Calculated properties

crystal	symmetry	case	theory	remark	mean phonon-defect scattering rate τ⁻¹ at 0.5 THz from the force-constant perturbation V<sub>K</sub> alone [ns⁻¹]	mean phonon-defect scattering rate τ⁻¹ at 1 THz from the force-constant perturbation V<sub>K</sub> alone [ns⁻¹]	mean phonon-defect scattering rate τ⁻¹ at 1.5 THz from the force-constant perturbation V<sub>K</sub> alone [ns⁻¹]	mean phonon-defect scattering rate τ⁻¹ at 2 THz from the force-constant perturbation V<sub>K</sub> alone [ns⁻¹]	mean phonon-defect scattering rate τ⁻¹ at 3 THz from the force-constant perturbation V<sub>K</sub> alone [ns⁻¹]	mean phonon-defect scattering rate τ⁻¹ at 4 THz from the force-constant perturbation V<sub>K</sub> alone [ns⁻¹]
indium gallium zinc oxide (ZnInGaO<sub>4</sub>)	R3m	Na on the In site, ordered structure, neutral charge state, defect concentration 1×10²⁰ cm⁻³	PBEsol (partly with r2SCAN force constants) + T-matrix and Boltzmann transport	the same calculation in r2SCAN missed its lab check; the real, disordered material conducts heat much less well	0.19	3.9	30	97	120	100